Computed values

Within PBEsol on HSE06 geometries, the model's 4 Si atoms bonded to two Si, one Ge and one O in the Si0.75Ge0.25 in a stack of SiO2 on Si0.75Ge0.25(110) strained to Si (remark: atoms' shifts narrowly missed their lab check; one small model of the interface; the frozen core made Si's shifts 12% too large in test molecules) is found to have a mean initial-state Si 2p binding-energy shift (relative to the mean line inside the Si0.75Ge0.25) of 0.29 eV, a lowest initial-state Si 2p binding-energy shift (relative to the mean line inside the Si0.75Ge0.25) of 0.15 eV and a highest initial-state Si 2p binding-energy shift (relative to the mean line inside the Si0.75Ge0.25) of 0.40 eV.
The model's 20 Si atoms bonded to three Si and one O in the Si in a stack of SiO2/Si(111) was studied in PBEsol on HSE06 geometries (remark: atoms' shifts narrowly missed their lab check; one small model of the interface; the frozen core made Si's shifts 12% too large in test molecules), where its mean initial-state Si 2p binding-energy shift (relative to the mean line inside the Si) equals 0.50 eV, its lowest initial-state Si 2p binding-energy shift (relative to the mean line inside the Si) equals 0.30 eV and its highest initial-state Si 2p binding-energy shift (relative to the mean line inside the Si) equals 0.67 eV.